Calculated properties

Crystal	Space group	System	Functional	Remark	Result
ordered Mg0.5Zn0.5Se	R-3m	ε = +2% along [0001], all other strain components zero	PBE	doubtful: the gap is so narrow that the bands may be inverted	effective mass of electrons 0.21 m_0
magnesium zinc oxide (Mg5ZnO6)	P31m	(10-10) plane strained biaxially by +3%, remaining dimensions unchanged	PBEsol	-	energy difference ΔE with respect to the unstrained lattice 16.40 meV/atom; mean in-plane stress σ∥ (positive = tensile) 7.292 GPa
manganese tin tantalum oxide (MnSnTa2O8)	C2/m	ferromagnetic (110) planes stacked antiferromagnetically	LDA+U	doubtful: it includes the strain energy of another functional's geometry	total energy relative to the ferromagnetically initialized calculation -2.52 meV per Mn atom
intermetallic WNb6	Fmmm	-2.4% [100] uniaxial strain	PBE	-	electronic DOS in a window of about ±0.2 eV centered on the Fermi energy 1.131 states/eV per atom